| compound | symmetry | theory | calculated energy gap [eV] |
|---|---|---|---|
| Ca2Cu5Co4AuGe4O24 | P222 | DFT-r2SCAN | 0.00 |
| trigonal Ga2ZnNi6V3 | P-3m1, No. 164 | DFT-r2SCAN | 0.00 |